Calculated properties

| formula | symmetry | theory | result | experiment |
|---|---|---|---|---|
| VTiF₆ | R3 | r2SCAN+U | volumetric mass density 3.23 g/cm^3; decomposition energy (negative if stable) 112 meV atom⁻¹ | - |
| PtPdMn₄ | P4/mmm | r²SCAN | volumetric mass density 9.73 g/cm^3; crystal binding energy relative to isolated atoms 4.22 eV/atom; density of states at the Fermi level 0.35 per eV per atom | - |
| Mn₂YSrO₆ | Pmc2₁ | r²SCAN | volumetric mass density 5.73 g/cm^3; decomposition energy (negative if stable) 5 meV atom⁻¹; crystal binding energy relative to isolated atoms 5.77 eV/atom; density of states at the Fermi level 0.15 per eV per atom | - |
| BiCuNa₂ | Cmcm | r²SCAN | volumetric mass density 5.17 g/cm^3; decomposition energy (negative if stable) 84 meV atom⁻¹; crystal binding energy relative to isolated atoms 2.35 eV/atom | - |
| AlKCs₂As₂ | Pccm | r2SCAN+rVV10 | volumetric mass density 3.96 g/cm^3; decomposition energy (negative if stable) -22 meV atom⁻¹; crystal binding energy relative to isolated atoms 2.76 eV/atom | - |
| DyLi₇S₅ | P3m1 | r²SCAN | volumetric mass density 2.70 g/cm^3; decomposition energy (negative if stable) 36 meV atom⁻¹ | - |
| CoRbO₂ | C222 | r2SCAN+U | volumetric mass density 4.11 g/cm^3 | CoRbO2 (orthorhombic, Pbca): density 4.46 g/cm³ (powder, directly measured, not X-ray density) |
| HfNi2Si2 | I4/mmm | r²SCAN | volumetric mass density 8.76 g/cm^3; decomposition energy (negative if stable) -8 meV atom⁻¹; crystal binding energy relative to isolated atoms 5.78 eV/atom; density of states at the Fermi level 0.47 per eV per atom | - |
| PbPd₁₀Mn₉ | P4/m | r²SCAN | volumetric mass density 9.60 g/cm^3; decomposition energy (negative if stable) 53 meV atom⁻¹; crystal binding energy relative to isolated atoms 4.11 eV/atom; density of states at the Fermi level 0.35 per eV per atom | - |
| ZrTi2Nb6 | I4/mmm | GGA-PBE | volumetric mass density 7.44 g/cm^3; crystal binding energy relative to isolated atoms 6.47 eV/atom; density of states at the Fermi level 1.81 per eV per atom | - |
| Ba4Mn3NbO12 | R-3m | r²SCAN | volumetric mass density 6.37 g/cm^3 | - |
| Cd3GaSb3 | Pna21 | r2SCAN+rVV10 | volumetric mass density 6.16 g/cm^3; decomposition energy (negative if stable) 88 meV atom⁻¹; crystal binding energy relative to isolated atoms 2.22 eV/atom; density of states at the Fermi level 0.06 per eV per atom | - |